Computed values

tetragonal scandium indium nitride Sc$_{5}$InN$_{6}$ (P4/mmm) ((001) in-plane biaxial strain of -3%) was studied in HSEsol, where its computed band gap equals 1.01 eV.
Within HSE12, tetragonal Cs$_{2}$FeBrF$_{6}$ (I4/mmm) (+1.2% uniaxial deformation along [110]) is found to have a computed band gap of 3.71 eV.